With DFT (r2SCAN), we obtain for the (21-31) surface of Mg2Ni3Cu (R-3m) (no spin) a surface energy of 1.76 J m-2.
Calculations on triclinic Na₂Co₅O₁₀ (P1̄) with r2SCAN+U+rVV10 yield a ρ_calc of 4.48 g/cc and an energy relative to the most stable decomposition products of 28 meV/atom.